DFT results

orthorhombic SrLaCo (001) [Cmcm, #63] (3.9 Å film) was studied in r2SCAN+SOC, where its E_vac − EF equals 2.33 eV.
Within DFT-PBEsol, the (100) surface of YZrBi [I4/mmm] (6.4 Å film) is found to have an E_vac − EF of 3.51 eV.
A thin (10-10)-oriented layer of TiV2 (about 13 Å thick) was studied in DFT-PBEsol, where its E_vac − EF equals 4.11 eV.
Within DFT (r2SCAN), the (100) surface of SrPdCuAsSb [P4/nmm] (4.5 Å film) is found to have an E_vac − EF of 4.09 eV.